We ran PBEsol on lead at the indium position (Pb_In) (site 2 of 2) in In₃ScY₂Se₆ [C2/m] (site fraction 1/12) and found that its energy of substitution is 0.74 eV.
We ran r2SCAN on silver at the cadmium position (Ag_Cd) (site 2 of 2) in Cd₂MgTe₃ [Cc] (site fraction 1/12) and found that its energy of substitution is 1.70 eV.
We ran GAM on phosphorus at the tellurium position (P_Te) (site 1 of 5) in ZnCd₅SeTe₅ [Cm] (site fraction 1/15) (remark: doubtful: it includes the strain energy of another functional's geometry) and found that its energy of substitution is 1.60 eV.
When arsenic at the oxygen position (As_O) in AgNCO [P2₁/m] (site fraction 1/8) is calculated with r2SCAN+D4, the energy of substitution is 1.78 eV.
When aluminum at the germanium position (Al_Ge) in Ni₃CoGeSi₃ [R3] (site fraction 1/4) is calculated with HSE06, the energy of substitution is -1.67 eV.
When rhenium at the silicon position (Re_Si) in orthorhombic silicon diselenide (site fraction 1/16) is calculated with SevenNet-l3i5+D3(BJ) (machine-learned potential), the energy of substitution is 1.71 eV.
When Ge substituting for Si in Au4Si [C2221] (1 in 6) is calculated with r2SCAN+SOC (remark: doubtful: it includes the strain energy of another functional's geometry), the energy of substitution is 0.48 eV.
When gallium at the indium position (Ga_In) in L12 In₃U (site fraction 1/24) is calculated with PET-OMat-S (machine-learned potential), the energy of substitution is -0.08 eV.
We ran PBEsol on sulfur at the nitrogen position (S_N) in Nb₅C₄N [R-3m] (site fraction 1/4) (remark: doubtful) and found that its energy of substitution is 1.57 eV.
When arsenic at the tellurium position (As_Te) (site 3 of 3) in SnHfS₂Te₂ [Cm] (site fraction 1/12) is calculated with PBEsol, the energy of substitution is 1.00 eV.
When antimony at the germanium position (Sb_Ge) in cubic antiperovskite Ca₃GeO (site fraction 1/8) is calculated with HSE06 (remark: doubtful: it includes the strain energy of another functional's geometry), the energy of substitution is -0.49 eV.
When germanium at the antimony position (Ge_Sb) in In₄PAsSb₂ [P-4m2] (site fraction 1/8) is calculated with LDA (remark: doubtful: it includes the strain energy of another functional's geometry), the energy of substitution is 0.67 eV.